Computed values

Sr$_{4}$Fe$_{2}$Ga$_{2}$O$_{11}$ in Fmmm, No. 69
functional: r2SCAN+U
ρ: 5.59 g/cm^3
D(E$_{F}$): 0.078 per eV per atom

ScZrCoSi$_{2}$ in C2/m, No. 12
functional: r2SCAN
ρ: 5.19 g/cm^3
crystal binding energy relative to isolated atoms: 5.59 eV atom⁻¹
D(E$_{F}$): 0.554 per eV per atom

tetragonal thallium indium ditelluride
functional: PBE
ρ: 6.87 g/cm^3
energy relative to competing phases: -58 meV/atom
crystal binding energy relative to isolated atoms: 2.66 eV atom⁻¹

AlSbI6 in C2/m
functional: r2SCAN+rVV10
ρ: 4.48 g/cm^3
energy relative to competing phases: 5 meV/atom
crystal binding energy relative to isolated atoms: 2.45 eV atom⁻¹
observed: AlSbI6 (monoclinic): density 4.39 g/cm³ (calculated from X-ray cell)

rhombohedral Ba₂CrRuO₆ in R3̄m, No. 166
functional: r2SCAN
ρ: 6.44 g/cm^3
energy relative to competing phases: 8 meV/atom
crystal binding energy relative to isolated atoms: 5.50 eV atom⁻¹

Cu$_{2}$ZnSiTe$_{4}$ in I$\bar{4}$, No. 82
functional: r2SCAN
ρ: 5.71 g/cm^3
energy relative to competing phases: 6 meV/atom
crystal binding energy relative to isolated atoms: 3.11 eV atom⁻¹
observed: Cu2ZnSiTe4 (tetragonal): density 5.795 g/cm³ (from X-ray cell)

Eu$_{2}$ScO$_{3}$Cl in P4/nmm, No. 129
functional: PBE
ρ: 6.10 g/cm^3
crystal binding energy relative to isolated atoms: 5.66 eV atom⁻¹

Ba$_{2}$Mn$_{2}$SnAs$_{4}$ in Ibam, No. 72
functional: r2SCAN
ρ: 5.53 g/cm^3
energy relative to competing phases: 57 meV/atom
crystal binding energy relative to isolated atoms: 3.65 eV atom⁻¹

Co$_{5}$NbO$_{8}$ in R$\bar{3}$m, No. 166
functional: r2SCAN
ρ: 5.73 g/cm^3
crystal binding energy relative to isolated atoms: 5.37 eV atom⁻¹
D(E$_{F}$): 0.42 per eV per atom

VW$_{2}$CAs in Cmcm, No. 63
functional: r2SCAN
ρ: 12.76 g/cm^3
crystal binding energy relative to isolated atoms: 6.32 eV atom⁻¹
D(E$_{F}$): 0.587 per eV per atom

Zr$_{5}$AlSn$_{2}$ in I4/mcm, No. 140
functional: r2SCAN
ρ: 6.85 g/cm^3
energy relative to competing phases: -20 meV/atom
crystal binding energy relative to isolated atoms: 5.41 eV atom⁻¹
D(E$_{F}$): 0.83 per eV per atom

Cs2Pt in Pnma
functional: PBE
ρ: 6.07 g/cm^3
energy relative to competing phases: 8 meV/atom
crystal binding energy relative to isolated atoms: 2.36 eV atom⁻¹

LiVB4 in P6/mmm
functional: r2SCAN
ρ: 3.31 g/cm^3
crystal binding energy relative to isolated atoms: 5.67 eV atom⁻¹
D(E$_{F}$): 0.14 per eV per atom

Cd$_{3}$In$_{2}$S$_{6}$ in P3m1, No. 156
functional: r2SCAN+rVV10
ρ: 4.73 g/cm^3
energy relative to competing phases: 82 meV/atom
crystal binding energy relative to isolated atoms: 3.25 eV atom⁻¹

Ac3SnS3 in R32
functional: r2SCAN+rVV10
ρ: 6.89 g/cm^3
energy relative to competing phases: 54 meV/atom
crystal binding energy relative to isolated atoms: 5.48 eV atom⁻¹

HfNi$_{3}$Au$_{2}$ in Pmn2$_{1}$, No. 31
functional: r2SCAN
ρ: 14.62 g/cm^3
energy relative to competing phases: -17 meV/atom
crystal binding energy relative to isolated atoms: 4.89 eV atom⁻¹
D(E$_{F}$): 0.52 per eV per atom